formula & system & method & remark & result \\
\hline
SiClI* → SiI* + Cl* on Ni/Si-terminated NiSi(111) & - & harmonic transition-state theory on r2SCAN+rVV10//rev-vdW-DF2 & the same calculation in rev-vdW-DF2 missed its lab check on barriers; the surface itself rearranges; a bond is so stretched that an adsorbate may be little more than its pieces; no saddle, as the path falls straight to the products; further bonds break past the saddle & base-10 logarithm of the forward reaction rate constant in s⁻¹ at 200 °C 9.6; base-10 logarithm of the forward reaction rate constant in s⁻¹ at 300 °C 10.0; base-10 logarithm of the forward reaction rate constant in s⁻¹ at 400 °C 10.4 \\
bare Ru(0001) & reaction Ru(tmm)(CO)3 → C7H5O3Ru* + H* (by C-H scission; Ru(tmm)(CO)3 = tricarbonyl(trimethylenemethane)ruthenium) at a full inhibitor layer of pyridine (bound by pyridine → pyridine*; 2.5 per nm²), 1.57 nm² cell & r2SCAN+rVV10 & an unconfirmed saddle; the inhibitors move aside, over an unknown barrier & Bader charge of the reacting Ru atom at the transition state 0.13 e; Bader charge of the reacting C atom at the transition state -0.39 e; Bader charge of the reacting H atom at the transition state -0.04 e \\
aqueous [CuI(H2O)4]⁺ & square pyramidal, doublet & ωB97M-V/SMD//B3LYP-D4 with no outer waters & - & IAO net charge q(Cu) 1.32 e; IAO-derived charge of ligand I -0.65 e; average IAO charge per water ligand 0.08 e; IAO charge on the most positive H 0.444 e; Cu spin population 0.69 \\
Pca2_1 ZrO$_2$ (001) slab in vacuum (6 cation layers) & polar axis c, with 1 × (NH2⁻ added on the positive face and H⁺ added on the negative face) per 27 Å² cell & r2SCAN+rVV10 & not checked against measurements; sensitive to the arrangement of H; the k-mesh can miss a band edge & ionization energy at the positive polar face 5.10 eV; IE of the P⁻ face 6.44 eV; E$_{vac}$ − E$_{CBM}$ at the positive polar face 1.65 eV; E$_{vac}$ − E$_{CBM}$ at the negative polar face 2.99 eV; calculated E$_g$ (counting any surface states) 3.46 eV \\
low quartz (silicon(IV) oxide) & defect pair of Si-site As and O-site F, charge +1, spin 1/2, about C1 symmetry, nucleus: F with 1 Si at 1.58 Å, part of the defect, 2.97 Å from the atom with the most spin & r2SCAN on HSE06 geometries & this charge is never the stable one; in a test radical the isotropic part was over 25% off the all-electron value & Fermi contact hyperfine constant for ¹⁹F 12.7 MHz; axial component b of the fluorine-19 hyperfine interaction (A∥ = a$_{iso}$ + 2b) 2.83 MHz \\
H migration along the Σ5 (210)[001] symmetric tilt grain boundary in fcc Rh & - & DFT-r2SCAN & this method missed its lab check & Arrhenius activation energy for diffusion along [001], including any point-defect formation term 0.31 eV; Arrhenius activation energy for diffusion along [1$\bar{2}$0], including any point-defect formation term 0.39 eV; activation energy difference relative to bulk diffusion, along the easiest direction -0.07 eV; Q$_{gb}$,min − Q$_{bulk}$ + E$_{seg}$ -0.53 eV \\
Si(100)-(2×1), with one H on each dimer atom & band of the bend of SiH bonded to three Si (4 modes per cell) at the reacting site before the step Si-H* + SiMe3Cl → Si-SiMe3* + HCl, 1.2 nm² cell & DFT-PBEsol & not checked against measurements & absolute IR intensity A per cell (E-field perpendicular to the surface) 0.3 km/mol \\
a-In–Ga–Zn–O with cation ratio In:Ga:Zn = 2:1:1 & O atom (bonded to 3 In; 2.78 Å from the defect) at an O vacancy (charge 0; the missing O was bonded to 3 In and 1 Zn; nearest metals Zn at 1.7 Å, In at 2.1 Å, In at 2.1 Å, In at 2.6 Å and In at 3.5 Å) & LAK on r2SCAN geometries & such values missed their lab check; a learned potential made the glass & nuclear quadrupole coupling constant C_Q of ¹⁷O 5.69 MHz \\
appearance of F⁺ from gaseous GaOF under electron impact (co-products: GaO + 2 e⁻) & - & r2SCAN-D4//ωB97X-D3(BJ) & not checked against measurements & E$_{th}$ (thermochemical, 0 K) 22.15 eV \\
SiBr$_4$ adsorbate on a bare α-Al$_2$O$_3$(0001) slab & coverage 0.73 per nm², reacted: split into SiBr3 (on Al and O) and Br (on Al), 1 Br-Si bond opened & rev-vdW-DF2//r2SCAN+rVV10 & not checked against measurements; other products may be lower & reaction energy for chemisorption from the gas, with reaction at the surface (negative = exothermic) -3.42 eV \\
amorphous InGaZnO$_4$ surface bearing 6.9 OH groups per nm² & reaction O-MoO2Cl* + H2O → O-MoO2(OH)* + HCl (co-reactant's ligand exchange; following O-H* + MoO2Cl2 → O-MoO2Cl* + HCl; the grafted Mo is bonded to one O and one OH of the surface), 1.16 nm² cell & RPBE//r2SCAN+rVV10 & not checked against measurements; one patch of a glass that a learned potential made & adsorption energy before reaction (negative if bound) -0.47 eV; reaction energy ΔE, separated reactants → separated products 0.36 eV; ΔE$_{rxn}$ from the separated reactants to the separated products, at the most favourable site found 0.01 eV \\
gaseous MoO2I & 10 Pa in 100 Pa of N2 & unimolecular rate theory on CCSD(T)//PBE0-D3(BJ) & the same calculation in ωB97M-V missed its lab check on main-group rates; a large T1 diagnostic & upper-limit log10 k$_{tot}$ (k$_{tot}$ in s⁻¹), single-step unimolecular dissociation, all channels, 100 °C -30.6; upper-limit log10 k$_{tot}$ (k$_{tot}$ in s⁻¹), single-step unimolecular dissociation, all channels, 200 °C -21.6; upper-limit log10 k$_{tot}$ (k$_{tot}$ in s⁻¹), single-step unimolecular dissociation, all channels, 300 °C -15.8; upper-limit log10 k$_{tot}$ (k$_{tot}$ in s⁻¹), single-step unimolecular dissociation, all channels, 400 °C -11.8 \\